Calculated properties

Q: What does r²SCAN+rVV10 give for cubic AlAu2Y (Fm-3m, #225) (fixed ZrAu2Al cell)?
A: The density of electronic states g(E) within roughly 0.2 eV on either side of the Fermi level is 0.379 states/eV per atom and the Fermi-surface average of vF is 8.351 10⁵ m/s.

Task: estimate the MACE-MPA-0 (machine-learned potential) result for tetragonal Ni3Fe2 (I4/mmm, #139).
Answer: ΔHf -0.05 eV per atom

Q: What does DFT-LDA give for tetragonal Au2PtLa (I4/mmm, #139)?
A: The density of electronic states g(E) within roughly 0.2 eV on either side of the Fermi level is 0.411 states/eV per atom and the Fermi-surface average of vF is 5.049 10⁵ m/s.

Task: estimate the hybrid DFT (HSE06) result for trigonal ordered Cd0.5Hg0.5MnTe2 (P3m1, #156) (remark: not the ground state).
Answer: average volume per atom 34.1 Å³/atom